Computed values

Formula	Case	Method	Remark	Result
the reaction SiFN(CH3)2* → SiN(CH3)2* + F* on Mo/Si-terminated tetragonal MoSi2(110)	-	rev-vdW-DF2	not checked against measurements	energy change of the surface reaction, each species adsorbed on its own 0.54 eV
reaction Co(tmeda)Cl* → CoCl* + tmeda* on Co/Si-terminated CoSi2(110)	tmeda: tetramethylethylenediamine	r2SCAN+rVV10//rev-vdW-DF2	this method puts whole depositions too far uphill	energy change of the surface reaction, each species adsorbed on its own -0.67 eV
reaction Al(C2H5)(EtCp)* → Al(C2H5)* + (EtCp)* on Al-terminated NiAl(100)	-	optB88-vdW//rev-vdW-DF2	this method puts whole depositions too far uphill; an adsorbate's ring lies on the surface, and has nearly left its metal	energy change of the surface reaction, each species adsorbed on its own -1.17 eV
the reaction Hf(HN(CH3)2)(N(CH3)2)2N* → Hf(N(CH3)2)2N* + HN(CH3)2* on Hf/N-terminated HfN(100)	-	optB88-vdW//rev-vdW-DF2	this method puts whole depositions too far uphill	energy change of the surface reaction, each species adsorbed on its own 0.11 eV
amorphous SiO2 with 4.1 OH per nm²	reaction O-H* + O-SbCl2* → (O)2SbCl* + HCl (later ligand exchange; following O-H* + SbCl3 → O-SbCl2* + HCl; the grafted Sb is bonded to one O of the surface), 1.45 nm² cell	r2SCAN+rVV10	not checked against measurements; one patch of a glass that a learned potential made	reaction energy ΔE<sub>r</sub> to the isolated products 0.81 eV; ΔE<sub>r</sub> to the adsorbed product state, prior to desorption 0.37 eV; product desorption energy 0.44 eV
C<sub>2</sub>H<sub>5</sub>* → C<sub>2</sub>H<sub>4</sub>* + H* on Al/Cu-terminated θ-CuAl<sub>2</sub>(101)	-	optB88-vdW//rev-vdW-DF2	not checked against measurements	energy change of the surface reaction, each species adsorbed on its own 0.63 eV
ZnSnO<sub>3</sub> (amorphous)	reaction Zn-O + HF → Zn-F + H-O of one molecule with one Zn-O bond, at one 2 Å bond picked for a low transition state and for a low product, with the attacked Zn bonded to 4 O, and the leaving O to 1 Zn and 2 Sn at angles of 102° and 117° to the bond	r2SCAN+rVV10	this method missed its lab check on reaction energies; a learned potential made the glass; other bonds change too; the search is unsure in glasses with a metal; the molecule falls apart with no barrier; the attacked bond doesn't fully break; includes a lasting rearrangement of the glass	reaction energy ΔE referenced to the isolated molecule and the bare glass, negative if favorable -1.72 eV
unpassivated Ti(0001) surface	reaction AlMe3 → AlMe2* + Me* (dissociative adsorption), A = 1.19 nm² per surface cell	r2SCAN+rVV10	not checked against measurements; other bonds change too; r2SCAN+rVV10's magnetism here may be an artefact	reaction energy with the separated reactants as the zero of energy, to the product -3.66 eV
the reaction Ni(iPr-amd)* + H* → Ni* + HiPr-amd* on Ni/Si-terminated NiSi(010) (axes b < a < c)	HiPr-amd: N,N'-diisopropylacetamidine, iPr-amd: N,N'-diisopropylacetamidinate	rev-vdW-DF2	this method puts whole depositions too far uphill	energy change of the surface reaction, each species adsorbed on its own 0.31 eV
O<sub>2</sub>* → 2 O* over amidinate-covered Ir(111) at a Me-amd density of 2.5 nm⁻²	1.61 nm² cell, Me-amd: N,N'-dimethylacetamidinate	r2SCAN+rVV10//rev-vdW-DF2	not checked against measurements; an adsorbed state may be short-lived	energy change of the surface reaction, each species adsorbed on its own -2.35 eV
the reaction BH3* → BH2* + H* on Mo(321) precovered with 7.2 Cl per nm²	1.11 nm² cell	rev-vdW-DF2	not checked against measurements; the layer rearranges into a higher form than its reference, and a lower one may exist	energy change of the surface reaction, each species adsorbed on its own -0.52 eV
the reaction AlH3(N(CH3)3)* → AlH2(N(CH3)3)* + H* on Al/Cu-terminated η2-CuAl(001) (axes b < c < a)	-	RPBE//rev-vdW-DF2	this method puts whole depositions too far uphill	energy change of the surface reaction, each species adsorbed on its own 0.23 eV